Relaxed structures from a DFT study of a Ga vacancy near the interface of HfO2 on GaAs(110)

They can include metastable forms and reference structures, such as a clean host or a free molecule. Learned potentials proposed many of the starting structures, and made any amorphous part.

A periodic cell (As48Ga47H4Hf39O78, charge +1), relaxed in HSE06:
216
Lattice="11.3358 0 0 0 12.0234 0 -0.0142 0.5917 27.5038" pbc="T T T"
As 7.053 0.097 0.005
Ga 8.2 2.266 0.108
As 1.268 0.099 0.312
As 6.924 4.386 0.317
Ga 2.835 2.051 0.459
As 1.329 4.043 0.473
Ga 8.694 10.355 0.478
Ga 2.659 10.137 0.594
As 7.374 8.275 0.691
Ga 2.628 6.031 0.814
Ga 8.557 6.131 0.793
As 1.273 8.067 0.777
Ga 5.876 0.158 2.208
As 9.817 2.171 2.183
Ga 0.008 0.222 2.383
As 4.346 2.111 2.419
Ga 5.688 4.189 2.436
As 4.341 10.21 2.383
Ga 11.271 4.11 2.467
As 4.322 6.212 2.526
Ga 5.755 8.205 2.542
As 9.969 10.233 2.556
Ga 11.212 8.153 2.749
As 9.893 6.107 2.879
Ga 8.502 2.154 4.264
As 7.119 0.137 4.364
As 1.438 0.231 4.396
Ga 2.967 2.135 4.424
As 1.514 4.159 4.36
Ga 2.912 10.3 4.399
As 7.096 4.146 4.454
Ga 2.889 6.207 4.529
Ga 8.523 10.166 4.503
As 7.16 8.138 4.551
As 1.49 8.264 4.586
Ga 8.512 6.088 5.102
As 9.895 2.134 6.328
Ga 0.098 0.186 6.449
Ga 5.728 0.178 6.37
Ga 0.285 3.804 6.376
Ga 5.676 4.103 6.436
As 4.269 10.247 6.418
As 4.263 2.134 6.475
As 4.338 6.184 6.478
As 11.322 8.06 6.526
Ga 5.678 8.26 6.465
As 10.033 10.18 6.492
Ga 8.517 6.144 7.895
As 7.157 12.16 8.349
Ga 8.511 2.183 8.38
As 1.477 4.223 8.403
As 7.095 4.173 8.411
Ga 2.901 6.229 8.438
As 7.131 8.168 8.41
Ga 2.885 10.301 8.428
As 1.41 0.217 8.513
Ga 2.873 2.165 8.482
As 1.493 8.267 8.459
Ga 8.57 10.144 8.507
As 9.872 6.184 10.128
As 9.981 2.21 10.332
Ga 5.705 12.184 10.332
Ga 0.017 4.239 10.351
Ga 5.641 4.203 10.413
Ga 5.682 8.227 10.409
As 4.27 2.163 10.472
As 4.254 6.229 10.487
Ga 0.017 8.115 10.464
As 4.224 10.215 10.45
As 10.007 10.16 10.505
Ga 0.018 12.215 10.567
Ga 8.488 2.296 12.244
Ga 8.41 6.23 12.185
As 7.29 12.192 12.204
As 1.513 4.191 12.291
As 7.035 4.224 12.404
As 7.036 8.23 12.411
As 1.431 8.114 12.508
Ga 8.573 10.125 12.494
Ga 2.737 10.204 12.478
Ga 2.908 2.147 12.564
Ga 2.962 6.161 12.621
As 1.374 12.238 12.64
Ga 5.672 12.106 13.924
Ga 11.323 4.521 14.124
As 10.02 2.359 14.179
As 9.644 6.25 14.299
Ga 11.16 8.192 14.391
As 4.164 10.225 14.39
As 4.35 2.079 14.538
Ga 5.695 4.184 14.51
Ga 5.652 8.236 14.473
Ga 11.117 12.248 14.631
As 4.279 6.195 14.717
As 9.797 10.203 14.665
H 8.982 2.431 15.279
O 1.131 5.077 15.42
O 6.449 11.695 15.604
H 6.635 8.443 15.673
O 7.006 4.15 15.95
O 0.378 8.023 16.291
O 0.073 0.752 16.509
Hf 4.362 11.951 16.616
Hf 8.317 5.642 16.713
Hf 1.563 6.271 16.817
O 8.656 7.887 17.196
O 9.056 3.844 17.287
Hf 10.226 9.069 17.331
O 6.523 6.309 17.436
Hf 7.224 11.637 17.387
O 3.073 1.22 17.461
O 5.85 1.219 17.467
O 2.725 10.781 17.482
Hf 10.377 2.355 17.647
Hf 6.913 2.892 17.623
O 3.234 7.507 17.631
O 8.521 1.336 17.683
O 2.89 4.935 17.695
O 5.356 10.537 17.773
O 8.965 10.666 17.801
O 5.086 3.804 17.868
Hf 4.631 5.956 18.026
O 0.243 5.572 18.055
Hf 1.29 12.226 18.059
O 1.072 2.482 18.209
Hf 3.196 3.044 18.39
Hf 3.691 9.319 18.478
O 8.714 5.96 18.73
O 0.037 10.441 18.686
Hf 7.417 7.571 18.932
O 10.807 0.957 19.127
O 10.61 7.957 19.063
O 5.271 7.76 19.237
O 7.259 11.796 19.487
Hf 10.539 5.942 19.643
Hf 9.333 11.703 19.595
O 7.147 3.234 19.666
O 10.407 3.48 19.673
O 2.14 9.096 19.87
O 7.666 9.281 19.872
O 1.929 0.701 19.988
O 4.899 5.245 19.996
O 4.326 2.164 20.053
O 2.234 3.774 20.054
O 4.204 10.366 20.22
Hf 0.71 2.427 20.439
Hf 0.149 9.169 20.383
Hf 6.274 10.492 20.651
O 7.241 6.826 20.833
Hf 8.767 3.403 20.935
O 8.94 1.26 20.975
Hf 5.517 3.468 20.977
O 0.654 6.388 21.058
O 10.111 10.606 21.093
O 9.396 5.295 21.234
Hf 3.484 0.605 21.252
Hf 5.252 6.817 21.265
O 3.28 7.078 21.462
Hf 2.254 5.173 21.576
O 5.418 12.12 21.612
O 10.041 8.054 21.704
Hf 3.11 9.173 21.746
O 5.275 8.837 21.892
O 0.157 1.294 22.09
O 0.891 3.698 22.128
O 7.212 4.339 22.128
O 1.128 8.924 22.241
O 4.096 4.28 22.258
O 7.517 10.851 22.349
O 2.883 1.872 22.605
Hf 8.169 6.263 22.589
O 3.057 11.07 22.572
O 5.919 2.327 22.726
Hf 9.186 9.582 22.758
Hf 9.662 0.906 22.871
O 9.305 2.991 22.859
Hf 0.184 7.253 23.076
O 5.863 6.516 23.192
O 7.733 8.271 23.346
O 1.764 5.904 23.397
Hf 6.249 12.28 23.407
O 9.974 6.066 23.646
Hf 0.95 2.408 23.749
O 10.026 11.149 23.806
Hf 5.8 8.659 23.92
O 7.901 1.143 24.05
Hf 4.215 3.046 23.977
Hf 7.588 3.189 24.018
O 3.517 8.853 23.963
O 10.234 8.602 24.212
O 5.532 10.612 24.313
O 4.583 0.955 24.496
O 7.801 5.328 24.494
O 10.717 1.446 24.619
Hf 3.419 11.372 24.566
O 1.713 12.418 24.678
O 2.412 3.223 24.848
O 3.994 5.048 24.804
O 0.167 4.246 24.935
O 5.913 3.548 25.029
Hf 5.807 5.693 25.198
O 0.868 7.279 25.193
Hf 2.015 5.254 25.301
Hf 9.8 5.107 25.411
O 0.943 9.859 25.378
Hf 11.296 11.664 25.401
O 5.682 7.633 25.571
Hf 2.54 8.539 25.68
O 8.805 3.384 25.804
Hf 10.72 8.563 26.112
O 3.4 10.306 26.335
O 3.097 6.774 26.445
O 10.001 10.428 26.614
O 9.76 6.764 26.672
H 3.879 2.649 26.807
H 6.48 8.711 26.991

A periodic cell (As48Ga47H4Hf39O78, charge +1, net moment 2 μB), relaxed in HSE06:
216
Lattice="11.3358 0 0 0 12.0234 0 -0.0142 0.5917 27.5038" pbc="T T T"
As 7.04 0.098 0.007
Ga 8.187 2.268 0.104
As 1.245 0.098 0.311
As 6.885 4.381 0.296
Ga 2.837 2.022 0.433
As 1.351 4.024 0.456
Ga 8.691 10.357 0.475
Ga 8.508 6.159 0.64
Ga 2.647 10.138 0.582
As 7.325 8.307 0.656
Ga 2.624 6.03 0.81
As 1.27 8.074 0.775
Ga 5.847 0.152 2.2
As 9.813 2.176 2.178
Ga 0.014 0.222 2.406
As 4.311 2.111 2.424
Ga 5.64 4.178 2.412
As 4.282 10.228 2.398
Ga 11.308 4.081 2.455
As 4.29 6.227 2.545
Ga 5.693 8.239 2.506
As 9.965 10.239 2.549
As 9.97 6.147 2.567
Ga 11.288 8.201 2.814
As 7.103 0.164 4.35
Ga 8.525 2.15 4.277
As 1.439 0.22 4.423
Ga 2.933 2.155 4.437
As 7.074 4.148 4.414
As 1.48 4.165 4.401
Ga 2.811 10.178 4.426
Ga 2.801 6.245 4.525
Ga 8.476 6.154 4.483
As 7.114 8.202 4.491
Ga 8.551 10.195 4.52
As 1.311 8.243 4.849
As 9.92 2.177 6.321
Ga 0.032 0.145 6.437
Ga 5.709 0.159 6.355
Ga 0.069 4.154 6.384
Ga 5.691 4.163 6.433
As 4.262 10.217 6.414
As 4.286 2.171 6.47
As 9.921 6.136 6.455
As 4.283 6.197 6.478
Ga 5.685 8.211 6.467
As 10.056 10.101 6.456
Ga 8.533 2.174 8.344
As 7.158 12.169 8.323
As 1.474 4.192 8.377
As 7.1 4.189 8.433
As 1.392 8.205 8.36
Ga 2.826 10.199 8.408
As 1.417 0.192 8.477
Ga 2.863 2.159 8.468
Ga 2.855 6.21 8.463
Ga 8.526 6.205 8.472
As 7.106 8.214 8.462
Ga 8.622 10.141 8.466
As 9.982 2.209 10.323
Ga 5.703 12.159 10.318
Ga 0.075 4.199 10.362
Ga 5.631 4.18 10.428
As 9.944 6.18 10.45
Ga 5.657 8.239 10.446
As 4.19 10.21 10.449
As 4.266 2.146 10.465
As 4.252 6.228 10.497
Ga 0.068 8.145 10.462
As 10.006 10.168 10.501
Ga 0.039 12.209 10.536
Ga 8.493 2.284 12.236
As 7.288 12.181 12.19
As 1.541 4.172 12.316
As 7.024 4.207 12.428
Ga 8.393 6.219 12.358
As 7.028 8.235 12.448
As 1.455 8.119 12.527
Ga 8.58 10.118 12.504
Ga 2.739 10.209 12.489
Ga 2.925 2.125 12.58
Ga 2.978 6.151 12.638
As 1.368 12.238 12.637
Ga 5.687 12.092 13.929
Ga 0.006 4.502 14.143
As 10.015 2.353 14.18
As 9.678 6.242 14.399
Ga 11.183 8.197 14.409
As 4.163 10.231 14.399
As 4.363 2.06 14.548
Ga 5.694 4.168 14.532
Ga 5.647 8.244 14.505
Ga 11.121 12.247 14.634
As 4.291 6.191 14.736
As 9.805 10.2 14.668
H 8.977 2.428 15.279
O 1.161 5.071 15.424
O 6.473 11.687 15.6
H 6.616 8.463 15.712
O 7.009 4.139 15.96
O 0.396 8.031 16.303
O 0.074 0.75 16.509
Hf 4.363 11.949 16.621
Hf 8.32 5.631 16.74
Hf 1.562 6.267 16.829
O 8.656 7.893 17.209
O 9.048 3.829 17.308
Hf 10.232 9.069 17.337
O 6.522 6.31 17.439
Hf 7.225 11.624 17.388
O 3.072 1.218 17.459
O 5.85 1.207 17.466
O 2.729 10.779 17.482
Hf 6.915 2.88 17.628
O 3.233 7.502 17.633
O 8.523 1.324 17.692
Hf 10.378 2.348 17.659
O 2.887 4.933 17.707
O 5.359 10.529 17.77
O 8.969 10.664 17.805
O 5.085 3.797 17.866
O 0.228 5.561 18.048
Hf 4.631 5.953 18.026
Hf 1.291 12.22 18.061
O 1.073 2.477 18.212
Hf 3.197 3.039 18.392
Hf 3.693 9.315 18.479
O 8.712 5.963 18.743
O 0.047 10.437 18.679
Hf 7.414 7.577 18.933
O 10.809 0.95 19.132
O 10.623 7.954 19.06
O 5.268 7.763 19.236
O 7.253 11.796 19.489
Hf 10.542 5.943 19.647
Hf 9.325 11.706 19.598
O 7.147 3.228 19.666
O 10.41 3.473 19.677
O 2.144 9.093 19.869
O 7.67 9.284 19.876
O 1.93 0.696 19.987
O 4.328 2.159 20.05
O 4.901 5.243 19.994
O 2.236 3.768 20.056
O 4.203 10.368 20.219
Hf 0.713 2.423 20.444
Hf 0.153 9.171 20.38
Hf 6.272 10.49 20.653
O 7.238 6.829 20.83
Hf 8.767 3.401 20.934
O 8.936 1.259 20.978
Hf 5.517 3.465 20.976
O 0.658 6.385 21.052
O 10.114 10.608 21.088
Hf 3.485 0.601 21.25
O 9.393 5.293 21.228
Hf 5.25 6.816 21.261
O 3.28 7.076 21.461
Hf 2.257 5.17 21.575
O 5.418 12.117 21.613
O 10.047 8.055 21.691
Hf 3.112 9.172 21.746
O 5.276 8.837 21.888
O 0.156 1.293 22.092
O 0.893 3.696 22.127
O 7.208 4.337 22.119
O 1.131 8.925 22.236
O 4.096 4.277 22.255
O 7.518 10.85 22.347
O 2.884 1.87 22.601
Hf 8.165 6.263 22.582
O 3.054 11.069 22.568
O 5.92 2.323 22.721
Hf 9.189 9.582 22.749
Hf 9.661 0.907 22.874
O 9.303 2.995 22.861
Hf 0.188 7.254 23.07
O 5.864 6.516 23.183
O 7.737 8.27 23.341
O 1.764 5.902 23.392
Hf 6.25 12.276 23.407
O 9.976 6.062 23.623
Hf 0.95 2.409 23.752
O 10.024 11.149 23.802
Hf 5.802 8.657 23.916
O 7.9 1.141 24.05
Hf 4.212 3.041 23.972
Hf 7.579 3.185 24.01
O 3.518 8.853 23.961
O 10.246 8.604 24.194
O 5.532 10.609 24.311
O 4.584 0.953 24.491
O 7.798 5.321 24.479
O 10.714 1.448 24.619
Hf 3.416 11.373 24.562
O 1.711 12.423 24.676
O 3.991 5.048 24.794
O 2.415 3.22 24.851
O 0.173 4.237 24.918
O 5.907 3.544 25.022
Hf 5.802 5.689 25.19
O 0.875 7.282 25.186
Hf 2.018 5.255 25.296
Hf 9.798 5.091 25.376
O 0.945 9.865 25.373
Hf 11.295 11.669 25.401
O 5.679 7.627 25.562
Hf 2.545 8.542 25.683
O 8.793 3.38 25.8
Hf 10.724 8.571 26.096
O 3.405 10.315 26.327
O 3.099 6.774 26.44
O 9.729 6.774 26.578
O 9.994 10.429 26.603
H 3.9 2.587 26.799
H 6.419 8.829 26.959

A periodic cell (As48Ga47H4Hf39O78, net moment 3 μB), relaxed in HSE06:
216
Lattice="11.3358 0 0 0 12.0234 0 -0.0142 0.5917 27.5038" pbc="T T T"
As 7.046 0.105 0.008
Ga 8.2 2.272 0.119
As 1.247 0.104 0.309
As 6.891 4.382 0.294
Ga 2.834 2.039 0.436
As 1.333 4.036 0.445
Ga 8.696 10.369 0.488
Ga 8.507 6.167 0.641
Ga 2.652 10.148 0.585
As 7.33 8.317 0.657
Ga 2.622 6.033 0.81
As 1.274 8.08 0.763
Ga 5.844 0.167 2.208
As 9.816 2.177 2.187
Ga 0.015 0.224 2.41
As 4.306 2.115 2.42
Ga 5.641 4.184 2.418
As 4.287 10.233 2.396
Ga 11.305 4.088 2.465
As 4.294 6.224 2.535
Ga 5.692 8.243 2.509
As 9.966 6.151 2.565
As 9.965 10.242 2.559
Ga 11.283 8.207 2.811
Ga 8.517 2.156 4.291
As 1.437 0.212 4.426
As 7.096 0.165 4.352
Ga 2.924 2.155 4.441
As 7.081 4.15 4.415
As 1.48 4.16 4.402
Ga 2.813 10.184 4.428
Ga 2.804 6.245 4.521
Ga 8.474 6.164 4.491
As 7.112 8.207 4.493
Ga 8.538 10.215 4.534
As 1.34 8.221 4.809
As 9.926 2.173 6.326
Ga 0.009 0.145 6.437
Ga 5.7 0.171 6.362
Ga 0.053 4.166 6.384
Ga 5.69 4.171 6.436
As 4.262 10.216 6.417
As 4.284 2.171 6.471
As 4.289 6.186 6.474
As 9.938 6.161 6.452
Ga 5.678 8.21 6.47
As 10.043 10.09 6.463
Ga 8.525 2.183 8.343
As 7.147 12.174 8.338
As 1.47 4.188 8.376
As 7.107 4.192 8.434
As 1.418 8.189 8.391
Ga 2.822 10.206 8.407
As 1.411 0.186 8.474
Ga 2.853 2.162 8.464
Ga 2.86 6.205 8.46
Ga 8.526 6.216 8.463
As 7.105 8.218 8.464
Ga 8.604 10.166 8.455
As 9.981 2.207 10.325
Ga 5.691 12.174 10.317
Ga 0.07 4.202 10.358
Ga 5.633 4.186 10.426
As 9.942 6.18 10.45
Ga 5.653 8.243 10.443
As 4.259 2.152 10.468
As 4.256 6.223 10.5
Ga 0.065 8.151 10.46
As 4.19 10.212 10.45
As 10.004 10.164 10.497
Ga 0.032 12.21 10.53
Ga 8.493 2.284 12.236
As 7.285 12.181 12.193
As 1.535 4.175 12.321
As 7.026 4.204 12.431
Ga 8.391 6.222 12.353
As 1.456 8.12 12.531
As 7.026 8.236 12.45
Ga 8.581 10.121 12.49
Ga 2.739 10.213 12.484
Ga 2.921 2.131 12.574
Ga 2.976 6.154 12.634
As 1.368 12.239 12.633
Ga 5.686 12.098 13.927
Ga 0.002 4.501 14.144
As 10.016 2.348 14.187
As 9.678 6.244 14.402
Ga 11.185 8.201 14.406
As 4.16 10.236 14.403
Ga 5.693 4.168 14.528
Ga 5.646 8.25 14.505
As 4.357 2.061 14.553
Ga 11.128 12.243 14.625
As 4.291 6.191 14.743
As 9.804 10.199 14.672
H 8.978 2.414 15.287
O 1.153 5.057 15.437
O 6.475 11.691 15.601
H 6.607 8.467 15.722
O 7.014 4.139 15.964
O 0.402 8.029 16.308
O 0.079 0.748 16.512
Hf 4.366 11.952 16.614
Hf 8.324 5.627 16.735
Hf 1.568 6.268 16.824
O 8.659 7.899 17.212
O 9.056 3.829 17.308
Hf 10.236 9.073 17.33
O 6.529 6.311 17.44
Hf 7.225 11.623 17.388
O 3.078 1.217 17.464
O 5.856 1.208 17.468
O 2.733 10.78 17.483
Hf 10.385 2.345 17.649
Hf 6.92 2.88 17.628
O 3.238 7.506 17.635
O 8.529 1.323 17.698
O 2.893 4.935 17.709
O 5.364 10.531 17.769
O 8.972 10.666 17.81
O 5.091 3.798 17.867
Hf 4.636 5.957 18.02
O 0.242 5.567 18.058
Hf 1.296 12.22 18.06
O 1.078 2.481 18.211
Hf 3.203 3.041 18.391
Hf 3.699 9.318 18.477
O 8.719 5.964 18.739
O 0.054 10.439 18.676
Hf 7.421 7.577 18.929
O 10.814 0.954 19.131
O 10.625 7.959 19.061
O 5.274 7.765 19.235
O 7.255 11.798 19.491
Hf 10.546 5.949 19.647
Hf 9.327 11.714 19.596
O 7.152 3.231 19.667
O 10.415 3.477 19.678
O 2.149 9.096 19.868
O 7.671 9.284 19.876
O 1.935 0.697 19.987
O 4.335 2.161 20.05
O 4.908 5.245 19.992
O 2.244 3.769 20.056
O 4.209 10.368 20.218
Hf 0.717 2.427 20.44
Hf 0.157 9.175 20.377
Hf 6.277 10.491 20.655
O 7.244 6.83 20.829
Hf 8.773 3.405 20.934
O 8.938 1.263 20.977
Hf 5.523 3.468 20.977
O 0.663 6.388 21.053
O 10.117 10.613 21.085
Hf 3.489 0.605 21.25
O 9.398 5.298 21.23
Hf 5.256 6.817 21.26
O 3.286 7.078 21.458
Hf 2.261 5.173 21.575
O 5.421 12.117 21.615
O 10.052 8.06 21.691
Hf 3.116 9.174 21.746
O 5.28 8.838 21.888
O 0.16 1.297 22.089
O 0.896 3.7 22.122
O 7.213 4.339 22.121
O 1.135 8.928 22.233
O 4.102 4.281 22.254
O 7.524 10.855 22.347
O 2.888 1.875 22.597
Hf 8.168 6.266 22.585
O 3.055 11.071 22.565
O 5.923 2.324 22.719
Hf 9.194 9.585 22.75
Hf 9.666 0.907 22.872
O 9.309 2.997 22.859
Hf 0.193 7.258 23.073
O 5.87 6.517 23.182
O 7.74 8.274 23.341
O 1.771 5.905 23.391
Hf 6.253 12.279 23.409
O 9.98 6.066 23.624
Hf 0.951 2.415 23.75
O 10.027 11.153 23.801
Hf 5.801 8.656 23.918
O 7.906 1.144 24.047
Hf 4.218 3.044 23.973
Hf 7.591 3.187 24.017
O 3.521 8.856 23.961
O 10.251 8.609 24.192
O 5.537 10.61 24.308
O 4.586 0.954 24.488
O 7.804 5.326 24.482
O 10.717 1.451 24.616
Hf 3.416 11.374 24.561
O 1.715 12.429 24.67
O 2.418 3.224 24.843
O 4 5.047 24.796
O 0.177 4.239 24.907
O 5.914 3.543 25.02
Hf 5.81 5.687 25.2
O 0.878 7.287 25.181
Hf 2.024 5.258 25.298
Hf 9.807 5.096 25.382
O 0.95 9.873 25.362
Hf 11.301 11.674 25.407
O 5.684 7.626 25.562
Hf 2.544 8.545 25.691
O 8.803 3.384 25.795
Hf 10.726 8.579 26.1
O 3.411 10.32 26.323
O 3.103 6.775 26.433
O 9.732 6.785 26.573
O 10 10.435 26.601
H 3.888 2.609 26.791
H 6.424 8.856 26.96

A periodic cell (As48Ga47H4Hf39O78, charge -1, net moment 2 μB), relaxed in HSE06:
216
Lattice="11.3358 0 0 0 12.0234 0 -0.0142 0.5917 27.5038" pbc="T T T"
As 7.063 0.121 0.006
Ga 8.219 2.28 0.145
As 1.247 0.11 0.309
As 6.907 4.391 0.303
Ga 2.832 2.054 0.441
As 1.32 4.048 0.439
Ga 8.705 10.377 0.504
Ga 2.661 10.155 0.587
Ga 8.524 6.176 0.669
As 7.342 8.324 0.66
Ga 2.626 6.038 0.811
As 1.277 8.088 0.754
Ga 5.842 0.188 2.201
As 9.825 2.194 2.201
Ga 0.012 0.234 2.417
As 4.299 2.135 2.424
Ga 5.648 4.201 2.435
As 4.309 10.247 2.378
Ga 11.309 4.117 2.486
As 4.29 6.231 2.537
Ga 5.697 8.243 2.514
As 9.964 6.168 2.604
As 9.981 10.238 2.562
Ga 11.324 8.207 2.849
As 7.09 0.169 4.343
Ga 8.51 2.164 4.305
As 1.452 0.215 4.416
Ga 2.897 2.188 4.444
As 1.458 4.197 4.434
As 7.091 4.166 4.421
Ga 2.819 10.163 4.383
Ga 2.773 6.304 4.515
As 7.117 8.179 4.495
Ga 8.512 10.203 4.511
Ga 8.539 6.149 4.615
As 1.338 8.278 4.864
As 9.932 2.198 6.325
Ga 0.012 0.173 6.417
Ga 5.689 0.168 6.354
Ga 5.682 4.165 6.431
Ga 11.278 4.28 6.386
As 4.258 10.214 6.394
As 4.272 2.168 6.464
As 4.284 6.185 6.461
As 10.077 6.419 6.481
Ga 5.678 8.211 6.471
As 10 10.148 6.455
Ga 8.512 2.17 8.327
Ga 8.558 6.147 8.348
As 7.136 12.157 8.333
As 1.438 4.183 8.352
As 7.088 4.167 8.438
As 1.451 8.175 8.441
Ga 2.827 10.212 8.387
Ga 2.831 2.166 8.451
Ga 2.861 6.171 8.451
As 7.109 8.166 8.46
Ga 8.574 10.132 8.454
As 1.402 12.202 8.466
As 9.974 2.197 10.317
Ga 5.678 12.165 10.305
Ga 0.065 4.2 10.351
Ga 5.625 4.164 10.416
As 9.91 6.156 10.419
Ga 5.652 8.223 10.425
As 4.185 10.196 10.442
As 4.237 2.138 10.464
As 4.251 6.203 10.502
Ga 0.04 8.117 10.464
As 9.995 10.144 10.49
Ga 0.018 12.196 10.518
Ga 8.487 2.27 12.227
As 7.276 12.167 12.186
As 1.523 4.159 12.324
Ga 8.389 6.205 12.335
As 7.018 4.189 12.43
As 7.015 8.218 12.446
As 1.445 8.104 12.533
Ga 8.571 10.105 12.479
Ga 2.734 10.197 12.473
Ga 2.91 2.115 12.566
Ga 2.967 6.138 12.628
As 1.359 12.222 12.628
Ga 5.681 12.087 13.922
Ga -0.008 4.487 14.146
As 10.006 2.331 14.189
As 9.668 6.233 14.398
Ga 11.179 8.188 14.405
As 4.151 10.226 14.401
Ga 5.69 4.155 14.523
Ga 5.64 8.239 14.5
As 4.349 2.047 14.553
Ga 11.127 12.227 14.618
As 4.282 6.178 14.746
As 9.796 10.187 14.674
H 8.965 2.388 15.288
O 1.134 5.033 15.454
O 6.474 11.684 15.601
H 6.594 8.457 15.723
O 7.013 4.131 15.967
O 0.401 8.017 16.312
O 0.082 0.739 16.513
Hf 4.366 11.947 16.607
Hf 8.325 5.617 16.731
Hf 1.571 6.259 16.819
O 8.66 7.897 17.214
O 9.062 3.822 17.305
Hf 10.236 9.07 17.326
O 6.532 6.305 17.44
Hf 7.224 11.614 17.387
O 3.082 1.21 17.469
O 5.86 1.202 17.467
O 2.735 10.774 17.482
Hf 10.389 2.336 17.642
Hf 6.922 2.874 17.629
O 3.24 7.501 17.637
O 8.532 1.316 17.702
O 2.898 4.928 17.71
O 5.365 10.525 17.767
O 8.973 10.663 17.814
O 5.094 3.791 17.868
Hf 4.639 5.953 18.017
O 0.258 5.569 18.073
Hf 1.299 12.214 18.061
O 1.08 2.477 18.21
Hf 3.208 3.036 18.392
Hf 3.703 9.313 18.477
O 8.723 5.957 18.737
O 0.06 10.435 18.674
Hf 7.423 7.57 18.929
O 10.817 0.95 19.131
O 10.622 7.958 19.064
O 5.278 7.759 19.233
O 7.254 11.794 19.492
Hf 9.326 11.714 19.596
O 7.156 3.228 19.668
O 10.417 3.475 19.679
Hf 10.549 5.95 19.651
O 2.152 9.094 19.868
O 7.671 9.279 19.874
O 1.938 0.695 19.987
O 4.341 2.158 20.05
O 4.916 5.241 19.99
O 2.25 3.765 20.057
O 4.215 10.361 20.217
Hf 0.719 2.426 20.438
Hf 0.159 9.173 20.378
Hf 6.281 10.485 20.659
O 7.249 6.827 20.83
Hf 8.777 3.405 20.936
O 8.94 1.262 20.976
Hf 5.528 3.465 20.98
O 0.667 6.389 21.055
O 10.12 10.612 21.083
O 9.401 5.298 21.233
Hf 3.492 0.606 21.251
Hf 5.261 6.81 21.264
O 3.29 7.075 21.454
Hf 2.262 5.173 21.576
O 5.422 12.112 21.617
O 10.056 8.06 21.693
Hf 3.121 9.171 21.748
O 5.285 8.832 21.887
O 0.163 1.296 22.086
O 0.896 3.7 22.119
O 7.219 4.338 22.125
O 1.14 8.925 22.232
O 4.107 4.285 22.254
O 7.53 10.856 22.345
O 2.893 1.878 22.593
Hf 8.171 6.266 22.591
O 3.054 11.07 22.559
O 5.925 2.322 22.717
Hf 9.2 9.583 22.755
Hf 9.671 0.904 22.872
O 9.316 2.994 22.857
Hf 0.197 7.259 23.08
O 5.876 6.515 23.184
O 7.742 8.276 23.341
O 1.777 5.904 23.391
Hf 6.256 12.28 23.41
O 9.983 6.067 23.628
Hf 0.951 2.419 23.751
O 10.03 11.153 23.801
Hf 5.799 8.652 23.921
O 7.911 1.143 24.044
Hf 4.226 3.045 23.975
Hf 7.608 3.188 24.031
O 3.525 8.855 23.96
O 10.258 8.61 24.195
O 5.54 10.609 24.302
O 4.588 0.953 24.486
O 7.81 5.33 24.488
O 10.719 1.451 24.613
Hf 3.414 11.374 24.559
O 1.72 12.438 24.664
O 2.422 3.228 24.835
O 4.011 5.042 24.802
O 0.181 4.239 24.901
O 5.924 3.539 25.02
Hf 5.821 5.684 25.218
O 0.883 7.289 25.177
Hf 2.032 5.26 25.305
Hf 9.818 5.102 25.394
O 0.956 9.88 25.351
Hf 11.308 11.677 25.414
O 5.69 7.624 25.564
Hf 2.544 8.548 25.702
O 8.815 3.389 25.793
Hf 10.73 8.585 26.11
O 3.418 10.326 26.314
O 3.112 6.775 26.424
O 9.743 6.794 26.579
O 10.009 10.441 26.599
H 3.878 2.622 26.784
H 6.443 8.872 26.959
